{"formula": "Al4Ga12AsN13P2", "sg": "Pm, No. 6", "case": "short dopant–dopant distance", "xc": "HSE06", "remark": "doubtful: it includes the strain energy of another functional's geometry", "pair association energy (negative favors association) [eV]": -0.386}
{"formula": "TlGeVCl6", "sg": "P312", "case": "neutral V interstitial, 27-atom cell, from the pure elements", "xc": "PBEsol", "energy of formation [eV]": 0.7}
{"formula": "FeCr3Mn2O8", "sg": "R-3m, No. 166", "case": "neutral missing O atom (next to 3 Cr and 1 Mn), supercell of 28 atoms", "xc": "r2SCAN", "net magnetic moment of the simulation cell (spin only) [μ_B]": 8, "max. atomic spin moment m_s [μ_B]": 4.157}
{"formula": "PdPtGe4", "sg": "R-3m, No. 166", "case": "neutral antisite Pd on the Pt sublattice, 24-atom simulation cell, with respect to the elemental phases", "xc": "PBEsol", "energy of formation [eV]": 0.3}